Calculated properties

C$_{2}$CuInNb$_{4}$ (P$\bar{6}$m2) by r²SCAN => volume 15 Å³ per atom
WCrPt14 (P4/mmm) by r²SCAN => volume 15 Å³ per atom
CrIr2Zn (P4/mmm) by r²SCAN => volume 14 Å³ per atom
GaIr$_{2}$LaTi (I$\bar{4}$m2) by r²SCAN => volume 19 Å³ per atom